Calculated properties

Compound; Space group; Case; Functional; Remark; Result
vertically stacked bilayer of ZrSSe over ZrSe2 (ZrSSe ordered S-Zr-Se from below) at the midway point between AbC AbC and AbC BcA stacking; -; stacking notation starts at the bottom, capitals mark anions, common in-plane lattice imposed on the layers; HSE06-D3(BJ) on r2SCAN+rVV10 geometries; "not checked against measurements; sensitive to the layer spacing, which this method didn't relax"; stacking energy relative to AbC AbC 40.34 meV per unit cell
thermal ALD of CuAl on Al/Cu-terminated η2-CuAl(001) (axes b < c < a) from Cu(P(CH3)3)Cp, then AlH(CH3)2; -; doses: 10 Pa for 2 s then 100 Pa for 10 s, with 5 s purges; a mean-field microkinetic model on rev-vdW-DF2 (worse than guessing on published processes); "this model missed its lab check; the precursor already loosens a ligand as it lands; the model has no sink for the precursor's carbon, so any that stays limits growth; the cycles deposit an excess of the co-reactant's metal, off the film's composition, with solid C favoured; the amount may depend on the film's assumed reach; the co-reactant alone keeps depositing its own metal"; "net Al gain per ALD cycle at a substrate temperature of 100 °C 78 atoms/nm²; net Cu gain per ALD cycle at a substrate temperature of 100 °C 29 atoms/nm²; net Al gain per ALD cycle at a substrate temperature of 200 °C 19000 atoms/nm²; net Cu gain per ALD cycle at a substrate temperature of 200 °C 25 atoms/nm²; net Al gain per ALD cycle at a substrate temperature of 300 °C 840000 atoms/nm²; net Cu gain per ALD cycle at a substrate temperature of 300 °C 30 atoms/nm²"
zinc-blende gallium phosphide; -; H in an interstitial position neighboring a vacant Ga site (H_i–Va_Ga), charge state 0, S = 1, approximately C_3v symmetry; r2SCAN on HSE06 geometries; -; "spin population summed over all Ga atoms 0.14 electrons; spin population summed over all H atoms 0.04 electrons; spin population summed over all P atoms 1.82 electrons"
tetragonal (P42/nmc) Hf0.5Zr0.5O2 with Si on 6.25% of the cation sites and Ce on 6.25% of the cation sites; -; stress-free, one quasi-random Hf14Zr14Si2Ce2O64 cell; HSE06 on r2SCAN+rVV10 geometries; "not checked against measurements; the tetragonal cell is distorted, and is tetragonal only on average"; "highest occupied energy level vs. that of the polar Pca2_1 polymorph, aligned on the anions -0.12 eV; conduction band edge relative to that of the polar Pca21 phase, with levels aligned at the anions -0.22 eV"
interstitial Y in amorphous Si2N2O; -; midgap Fermi level; PBEsol on r2SCAN geometries; "not checked against measurements; a learned potential made the glass; the guest binds to a flaw of the glass in some cells"; minimum-energy charge state q 1 e
amorphous In-Ga-Zn oxide (In:Ga:Zn = 10:1:1); -; "O atom (neighbours In at 2.09 Å (which has 5 O), In at 2.18 Å (5 O), In at 2.25 Å (5 O), In at 2.35 Å (5 O); 2.8 Å from the defect) at interstitial H (charge -1; as H on metal; nearest metals In at 1.9 Å, In at 2.2 Å, Ga at 2.9 Å, Zn at 2.9 Å and In at 3.1 Å)"; r2SCAN; "not checked against measurements; a learned potential made the glass; usually not the lowest form at this charge; without the cell's charged background, about 0.2 eV higher per unit of positive charge; with the core hole its sign may differ"; "initial-state ΔBE(O 1s) vs. the O mean in the defect-free film 0.17 eV; initial-state ΔBE(O 1s) vs. the same atom without the defect 0.33 eV"
SnBrCl···BBr2Cl product complex formed by gas-phase ligand exchange between SnCl2 and BBr3; -; spin singlet; PBE0-D3(BJ)//ωB97X-D3(BJ); not checked against measurements; H − H(separated reactants) at 298 K -55.7 kJ/mol
cubic boron nitride (BN); F-43m, #216; antisite N on the B sublattice (N_B), total magnetic moment 1 μB for q = -1 and 0 μB for q = -2, metastable configuration at q = -1; DD-r2SCAN + one-dimensional multiphonon theory with HSE06 coupling; such values missed their lab check badly, and real capture can be far faster; direct multiphonon electron capture cross-section at 300 K, charge state -1 2.3e-19 cm²
zinc-blende cadmium telluride; -; H in an interstitial position neighboring a substitutional In impurity at the Cd site (H_i–In_Cd), charge 0, atom: In with 1 H at 1.78 Å and 4 Te at 2.83 to 3.57 Å, part of the defect; r2SCAN; -; ground-state Bader charge of In 0.91 e
amorphous InGaZnO_x (In/Ga/Zn molar ratio 2/3/1); -; "O atom (of a hydroxyl; neighbours In at 2.22 Å (which has 6 O), In at 2.23 Å (6 O), In at 2.27 Å (6 O); H at 0.989 Å; 0.99 Å from the defect) at interstitial H (charge -1; as a hydroxyl; nearest metals In at 2.6 Å, In at 2.7 Å, In at 2.7 Å, In at 2.8 Å and In at 2.9 Å)"; HSE06 on r2SCAN geometries; "such values missed their lab check; a learned potential made the glass; it may ionize in a larger cell; metals trap two of the electrons, and in HSE06 such forms are almost never as stable as charge +1; includes a lasting rearrangement of the glass"; "oxygen-17 quadrupolar coupling C_Q -5.00 MHz; asymmetry parameter of the nuclear quadrupole interaction 0.45"
reaction Ir(MeCp)(cod)(g) + 9/2 CH3OH(g) → Ir(s) + 7 C2H4(g) + 9/2 HCHO(g); -; cod: 1,5-cyclooctadiene; ωB97M-V with measured sublimation enthalpies; this method missed its lab check; change in enthalpy on reaction, ΔH, at 298 K 6.42 eV
interstitial Mo in amorphous GeS2; -; midgap Fermi level; r2SCAN+rVV10 on r2SCAN geometries; "not checked against measurements; a learned potential made the glass; no lower charge was tried; the guest binds to a flaw of the glass in some cells"; minimum-energy charge state q 0.00 e
HfO2; Pca21; C on O's site next to Zr on Hf's site, charge -1, spin 1/2, on the O site with 4 Hf at a mean 2.18 Å, about C1 symmetry, nucleus: Hf with 7 O at 2.04 to 2.25 Å, 4.22 Å from the atom with the most spin; HSE06; "this charge is never the stable one; the electron may be partly the host's own"; "net spin within the atom's Voronoi cell 0.004 electrons; d-orbital spin population in the atom's PAW sphere 0.004 electrons"
amorphous In-Ga-O with In:Ga = 1:5; -; "O atom (bonded to 3 Ga; 2.93 Å from the defect) at an O vacancy holding one H (charge +1; as H on metal; the missing O was bonded to 3 Ga; nearest metals Ga at 1.9 Å, Ga at 2.2 Å, Ga at 2.5 Å, Ga at 3.4 Å and Ga at 3.4 Å)"; LAK on r2SCAN geometries; "such values missed their lab check; a learned potential made the glass; includes a lasting rearrangement of the glass"; oxygen-17 quadrupolar coupling C_Q 4.07 MHz
H2O on EtCp-precovered Ru(10-15) (1.8 EtCp/nm²); -; 1.69 nm² surface supercell; r2SCAN+rVV10//rev-vdW-DF2; the same calculation in rev-vdW-DF2 missed its lab check on clean surfaces; adsorption energy (negative values indicate binding) -0.85 eV
CH3CCH* → CH2CCH* + H* on Al/Cu-terminated θ-CuAl2(101); -; -; harmonic transition-state theory on rev-vdW-DF2; this method missed its lab check on barriers; "base-10 logarithm of the forward reaction rate constant in s⁻¹ at 200 °C -1.9; base-10 logarithm of the forward reaction rate constant in s⁻¹ at 300 °C 0.7; base-10 logarithm of the forward reaction rate constant in s⁻¹ at 400 °C 2.5; log10 of the reverse rate coefficient in s⁻¹ per surface site at 300 °C, for unit coverages of the reacting species 3.9; log10 of the reactive uptake coefficient per gas-surface collision at T = 300 °C -0.4"